1. SrAlSnH [P3m1]: WC calculated direct band gap 1.224 eV
2. cubic PbTiO3 [Pm-3m]: GW (G0W0 from PBE) calculated direct band gap 3.062 eV
3. SiPBr [Ima2]: PW91 calculated direct band gap 1.259 eV
4. K2NaAsCl6 [Fm-3m], at 1 GPa: GW (G0W0 from PBE) calculated direct band gap 5.139 eV